First-principles data

At the rev-vdW-DF2 level, the band of the O-H stretch of OH bonded to Si (the higher in wavenumber of 2 such; one mode per cell) at the reacting site after the step O-HfCl3* + Me2NNH2 → O-HfCl2(NHNMe2)* + HCl (earlier: HfCl4 binds at O-H and loses Cl as HCl) on hydroxylated (101) face of α-cristobalite SiO2 with 4.9 OH nm⁻² present as single silanols (1.6 nm² surface cell) (remark: the product may have lower forms) shows a mean length of the bonds involved in the stretch of 0.970 angstrom.